Q: What does r2SCAN give for ZrTa2NiSi4 (Pm)?
A: The mean nearest-neighbour (NN) distance of tantalum for a coordination number of 8 is 2.704 Å.